Substitutional phosphorus on the tellurium site (P_Te) (site 4 of 4) in trigonal HgZn7S4Te4 [#156] (1 in 12) was studied in B3LYP, where its calculated maximum bandgap in the neighbourhood of the Fermi energy equals 0.225 eV and its calculated highest occupied to lowest unoccupied eigenvalue gap equals 0.000 eV.
Within r²SCAN, substitutional silver on the mercury site (Ag_Hg) in monoclinic HgZn2S3 (mercury zinc sulfide) [#4] (1 in 4) is found to have a ΔE_sub of 0.8 eV.
Within mBEEF, a (11-20)-oriented surface of hexagonal ScNbN2 (scandium niobium nitride) [#194] (4.6 Å film) (remark: doubtful: it includes the strain energy of another functional's geometry) is found to have a surface energy per unit area of 2.8 J/m^2.
Within GGA-PBEsol, a (11-20)-oriented surface of hexagonal Hf4C2AsSe [#187] (6.8 Å film) is found to have a calculated VBM–CBM gap of 0.0 eV.
A (100)-oriented surface of tetragonal SrAg2SbAs [#129] (6.9 Å film) was studied in HSE (remark: doubtful), where its electronic density of states near the Fermi level (within about 0.2 eV) equals 0.344 states/eV per atom.
Within r²SCAN, Fe substituting for Pt in L12 Pt3In [Pm-3m] (1 in 24) is found to have a unit-cell parameter a of 4.013 Å, an average of the 12 shortest interatomic distances from the doping site of 2.805 Å and a ΔV/V (per-atom volumes) of -0.141 %.
A (100)-oriented surface of tetragonal intermetallic HfRuPdGa [#119] (10.5 Å film) was studied in HSEsol, where its calculated VBM–CBM gap equals 0.0 eV.
orthorhombic Ba2InGaO5 (barium indium gallium oxide) [#46] was studied in GGA-PBEsol, where its atomic volume equals 16 Å³ per atom.